BaAu2SnTe4 in P-421c was studied in Boltzmann equation in the hybrid HSE06, where its relative weight of the Wigner coherence term in κ_lat at 300 K (BTE with the HSE06 hybrid functional) equals 32.47 %, its ratio of κL along the most conductive direction to that along the least conductive at 300 K (Boltzmann transport, HSE06) equals 2.02, its HSE06 Boltzmann-transport lattice thermal conductivity κl along the poorest-conducting direction at 300 K equals 0.17 W m-1 K-1, its average phonon broadening relative to mode frequency at 300 K from the BTE with the HSE06 hybrid functional equals 4.52 % and its directionally averaged HSE06 κL at 300 K equals 0.28 W m-1 K-1. Within Boltzmann equation in the hybrid HSE06, Ca5Al6O14 (pentacalcium trialuminate) in Cmc21 is found to have a relative weight of the Wigner coherence term in κ_lat at 300 K (BTE with the HSE06 hybrid functional) of 31.90 % and a mean fractional phonon linewidth ⟨Γ/ω⟩ at T = 300 K from HSE06 of 2.4 %. Within Boltzmann equation in the hybrid HSE06, AgNiCoO4 in Pnma is found to have a relative weight of the Wigner coherence term in κ_lat at 300 K (BTE with the HSE06 hybrid functional) of 4.00 % and a mean fractional phonon linewidth ⟨Γ/ω⟩ at T = 300 K from HSE06 of 2.0 %. SnGeSi2 in Pna21 was studied in Boltzmann equation in the hybrid HSE06, where its relative weight of the Wigner coherence term in κ_lat at 300 K (BTE with the HSE06 hybrid functional) equals 0.24 %, its ratio of κL along the most conductive direction to that along the least conductive at 300 K (Boltzmann transport, HSE06) equals 1.08, its HSE06 Boltzmann-transport lattice thermal conductivity κl along the poorest-conducting direction at 300 K equals 26.75 W m-1 K-1, its average phonon broadening relative to mode frequency at 300 K from the BTE with the HSE06 hybrid functional equals 0.39 % and its directionally averaged HSE06 κL at 300 K equals 28.1 W m-1 K-1.